First-principles data

With DFT (r2SCAN), we obtain for BeZnSi$_{2}$As$_{4}$ [I-4] (at a temperature of 600 K) a lattice thermal conductivity within one 100 nm grain (a) of 7.2 W/(m K), a lattice thermal conductivity within one 100 nm grain (b) of 7.2 W/(m K) and a lattice thermal conductivity within one 100 nm grain (c) of 5.9 W/(m K). With DFT (r2SCAN), we obtain for MgBeSn$_{2}$P$_{4}$ [I-4] (at a temperature of 600 K) a lattice thermal conductivity within one 100 nm grain (a) of 4.6 W/(m K), a lattice thermal conductivity within one 100 nm grain (b) of 4.6 W/(m K) and a lattice thermal conductivity within one 100 nm grain (c) of 4.3 W/(m K). With DFT (r2SCAN), we obtain for CuAl$_{2}$CrTi$_{2}$S$_{8}$ [Cm] (at a temperature of 300 K) a lattice thermal conductivity within one 100 nm grain (a) of 3.6 W/(m K), a lattice thermal conductivity within one 100 nm grain (b) of 3.7 W/(m K) and a lattice thermal conductivity within one 100 nm grain (c) of 3.7 W/(m K). Calculations on HfZrS$_{6}$ [Pm] (at a temperature of 600 K) with r2SCAN+rVV10 yield a lattice thermal conductivity within one 100 nm grain (a) of 3.3 W/(m K), a lattice thermal conductivity within one 100 nm grain (b) of 6.6 W/(m K) and a lattice thermal conductivity within one 100 nm grain (c) of 0.50 W/(m K). Calculations on RbAlF$_{4}$ [Pmmn] (at a temperature of 300 K) with DFT (r2SCAN) yield a lattice thermal conductivity within one 100 nm grain (a) of 3.8 W/(m K), a lattice thermal conductivity within one 100 nm grain (b) of 3.8 W/(m K) and a lattice thermal conductivity within one 100 nm grain (c) of 1.0 W/(m K). Calculations on BaCdO$_{2}$ [Pnma] (at a temperature of 300 K) with DFT (r2SCAN) yield a lattice thermal conductivity within one 100 nm grain (a) of 2.6 W/(m K), a lattice thermal conductivity within one 100 nm grain (b) of 3.0 W/(m K) and a lattice thermal conductivity within one 100 nm grain (c) of 2.5 W/(m K). Calculations on CuAlP$_{2}$S$_{6}$ [R3] (at a temperature of 300 K) with r2SCAN+rVV10 yield a lattice thermal conductivity within one 100 nm grain (a) of 3.9 W/(m K), a lattice thermal conductivity within one 100 nm grain (b) of 3.9 W/(m K) and a lattice thermal conductivity within one 100 nm grain (c) of 0.67 W/(m K). With r2SCAN+U, we obtain for La$_{2}$NiCoO$_{6}$ [R-3] (at a temperature of 300 K) a lattice thermal conductivity within one 100 nm grain (a) of 2.6 W/(m K), a lattice thermal conductivity within one 100 nm grain (b) of 2.6 W/(m K) and a lattice thermal conductivity within one 100 nm grain (c) of 3.0 W/(m K). Calculations on Ba$_{2}$Sr$_{2}$Fe$_{4}$O$_{11}$ [Cmmm] (at a temperature of 300 K) with r2SCAN+U (remark: metallic, and in good metals electrons carry most of the heat; the lattice part leaves out scattering by electrons, so may be too high) yield a lattice thermal conductivity within one 100 nm grain (a) of 2.6 W/(m K), a lattice thermal conductivity within one 100 nm grain (b) of 2.3 W/(m K) and a lattice thermal conductivity within one 100 nm grain (c) of 3.7 W/(m K). With DFT (r2SCAN), we obtain for Gd$_{3}$SbO$_{3}$ [C2/m] (at a temperature of 300 K) a lattice thermal conductivity within one 100 nm grain (a) of 1.5 W/(m K), a lattice thermal conductivity within one 100 nm grain (b) of 2.8 W/(m K) and a lattice thermal conductivity within one 100 nm grain (c) of 1.5 W/(m K). With DFT (r2SCAN), we obtain for CuHg2BSe4 [I-4] (at 300 K) a lattice thermal conductivity within one 100 nm grain (a) of 0.56 W/(m K), a lattice thermal conductivity within one 100 nm grain (b) of 0.56 W/(m K) and a lattice thermal conductivity within one 100 nm grain (c) of 0.41 W/(m K). With r2SCAN+rVV10, we obtain for Ba$_{6}$Te$_{2}$Se$_{3}$S [C2/m] (at a temperature of 300 K) a lattice thermal conductivity within one 100 nm grain (a) of 1.8 W/(m K), a lattice thermal conductivity within one 100 nm grain (b) of 2.2 W/(m K) and a lattice thermal conductivity within one 100 nm grain (c) of 2.1 W/(m K).